DFT results

Task: estimate the HSE06+D3(BJ) result for interstitial oxygen close to the interface of a-Al2O3 on 1L MoS2 (0.4 Å into the monolayer MoS2 from interface 1, bonded to 1 S at charge 0, bonded to 2 Al + 1 H at charge -2) (remark: one site in one model; a metastable level; the defect moves or rebonds away from this site; its depth differs with its charge; this method missed its lab check; includes rebonding).
Answer: vertical level above valence band of monolayer MoS2 (charge -2 to -1) 0.45 eV, relaxation energy after the vertical transition (charge -2 to -1) 0.92 eV and mass-weighted displacement ΔQ between the charge states (-1/-2) 4.4 amu^½ Å